Simulation summary

r2SCAN run on cubic intermetallic LiNbIrIn (F-43m, #216) finished: calculated band gap = 0.72 eV